Calculated properties

1. CsRb3(CN2)2 (P-3m1): r2SCAN volume per atom 23.9 Å^3/atom
2. cubic LiMgPdSb (lithium magnesium palladium antimonide) (F-43m, #216): r2SCAN volume per atom 17.2 Å^3/atom
3. LiGaGe (P63mc): PBE volumetric mass density 4.67 g/cm3, formation energy with respect to competing phases 9 meV atom⁻¹, E_coh 2.93 eV/atom, total DOS at the Fermi energy 0.08 per eV per atom; vs experimental value: density = 4.84 g/cm³ (hexagonal, from lattice constants)
4. orthorhombic selenium dibromide (Pbcn, #60): r2SCAN+D4 volume per atom 30.4 Å^3/atom
5. L12 ZrPt3 (Pm-3m, #221): PBE G-modulus 103.6 GPa, Young modulus 269 GPa
6. cubic CsKPd2F6 (cesium potassium palladium fluoride) (Fm-3m, #225): HSE06 enthalpy of formation -2.03 eV/atom
7. hexagonal ordered Hf0.5Zr0.5S (P-6m2, #187), non-spin-polarized: r2SCAN computed band gap E_g 0.00 eV
8. tetragonal URu2Si2 (uranium ruthenium silicide) (I4/mmm, #139), non-spin-polarized: r2SCAN net spin moment 0.00 Bohr magnetons per atom